First-principles data

When a tellurium vacancy defect in In2ZnTe3Se [No. 1] (1a (0.64, 0.14, 0.26)) is calculated with DD-RSH-CAM, the (0/2+) CTL above the VBM is 0.42 eV, the (0/2+) CTL below the CBM is 1.47 eV, the (2-/0) CTL above the VBM is 1.71 eV and the (2-/0) CTL below the CBM is 0.19 eV.

We ran r2SCAN+rVV10 with HSE06 band edges on interstitial lanthanum in Bi4Cu3La3 [No. 220] (remark: further charges may be stable) and found that its (3+/4+) CTL above the VBM is 0.25 eV and its (3+/4+) CTL below the CBM is 0.28 eV.

We ran DD-RSH-CAM on S vacancy in Hg2Cd3SeS4 [I-4m2] (site 4f at 0 0.5 0.65) (remark: further charges may be stable) and found that its (0/2+) CTL above the VBM is 0.98 eV and its (0/2+) CTL below the CBM is 0.39 eV.

When O on P's site in CaIn2P2 [P63/mmc] is calculated with r2SCAN with HSE06 band edges, the (2-/-) CTL above the VBM is 0.77 eV, the (2-/-) CTL below the CBM is 0.35 eV, the (3-/2-) CTL above the VBM is 0.86 eV and the (3-/2-) CTL below the CBM is 0.26 eV.